Calculated properties

We ran r2SCAN+rVV10 on one Kr atom in Al<sub>3</sub>O<sub>3</sub>N with an amorphous structure (remark: not checked against measurements; a learned potential made the glass; in some cells a lower path may be missing, or what the saddle joins is unconfirmed, or the top is approximate, as no saddle converged, or the gas only turns or shifts at the saddle, or one of the path's saddles is unconfirmed, so the barrier may be too low) and found that its barrier to permeation (highest point of the easiest path through the glass, relative to the free gas, median over 5 cells) is 6.71 eV, its barrier to permeation with zero-point energy (highest point of the easiest path through the glass, relative to the free gas, median over 5 cells) is 6.74 eV, its barrier to diffusion (highest point of the easiest path through the glass, relative to the lowest site, median over 5 cells) is 4.50 eV and its barrier to diffusion with zero-point energy (highest point of the easiest path through the glass, relative to the lowest site, median over 5 cells) is 4.50 eV.
We ran HSE06 on r2SCAN geometries on an O atom (bonded to 2 Ga and 1 Zn; 3.68 Å from the defect) at an O vacancy (charge +2; the missing O was bonded to 1 Ga and 3 Zn; nearest metals Zn at 2.2 Å, Zn at 2.4 Å, Zn at 2.8 Å, Ga at 2.9 Å and Ga at 3.1 Å) in a-Ga-Zn-O (cation ratio Ga:Zn = 1:5) (remark: such values missed their lab check; a learned potential made the glass; includes a lasting rearrangement of the glass) and found that its quadrupole coupling C_Q of ¹⁷O is 5.64 MHz.